{"formula": "ScIr2Cd", "sg": "Fm-3m", "xc": "mBEEF", "near-Fermi-level density of states (DOS, window half-width ≈ 0.2 eV) [states/eV per atom]": 0.505, "average Fermi velocity [10⁵ m/s]": 6.356}
{"formula": "Hf6RuTeSe", "sg": "P-6", "xc": "PET-OMat-S (machine-learned potential)", "Voigt–Reuss–Hill shear modulus [GPa]": 46.87, "Hill Young's modulus EH [GPa]": 124.0, "elastic stiffness constant C11 [GPa]": 163.7, "elastic stiffness constant C12 [GPa]": 92.64, "elastic stiffness constant C13 [GPa]": 90.39, "elastic stiffness constant C33 [GPa]": 174.4}